Computed values

r²SCAN run on orthorhombic Cl₄CsIRb₄ (Imm2) finished: mean electron effective mass = 0.42 electron masses
r²SCAN run on cubic AuInLi₂ (F-43m) finished: density of states within about 0.2 eV of the Fermi level = 0.293 states/eV per atom, mean Fermi velocity = 11.06 10⁵ m/s, Drude plasma energy (mean over directions) = 7.569 eV, resistivity times mean free path, ρλ (mean over directions) = 9.856 10⁻¹⁶ Ω m²
PET-OMAD-S (machine-learned potential) run on VNb (Cmmm) finished: volume = 15.3 Å³ per atom
GFN1-xTB (tight binding) run on orthorhombic CSi (Cmmm), +0.8% biaxial strain in the (001) plane finished: theoretical band gap = 0.00 eV [expt.: unstrained CSi (phase not stated): band gap 3.23 eV (one of several polytypes)]
PET-OMat-S+D3(BJ) (machine-learned potential) run on monoclinic BiGeSeTe₂ (C2), -0.5% biaxial strain in the (001) plane finished: volume = 30.6 Å³ per atom
PBEsol run on tetragonal EuGe₃Pd (I4mm) finished: volume = 19.6 Å³ per atom
PBEsol run on TaHfRu6 (P4/mmm) finished: volume = 14.6 Å³ per atom
vdW-DF3-opt1 run on AuPSe2 (P1) finished: density of states within about 0.4 eV of the Fermi level = 0.247 states/eV per atom
r2SCAN+SOC run on trigonal Bi₂SrZn₂ (P-3m1) finished: volume = 29.3 Å³ per atom
HSE06 run on hexagonal Ag₃Ga₂Sr (P6/mmm) finished: density of states within about 0.2 eV of the Fermi level = 0.366 states/eV per atom
r²SCAN run on tetragonal Ni₄W (I4/m) finished: density of states within about 0.2 eV of the Fermi level = 0.873 states/eV per atom
TASK run on orthorhombic CaCdMg₂O₄ (Cmmm), -3% biaxial strain in the (001) plane finished: theoretical band gap = 4.30 eV